{"compound": "AcIrS", "space_group": "P2_13", "method": "r2SCAN", "net magnetization [μ_B/atom]": 0.0}
{"compound": "NaLi2Ac3P4", "space_group": "R-3m", "method": "r²SCAN+rVV10", "formation energy [eV atom⁻¹]": -1.3}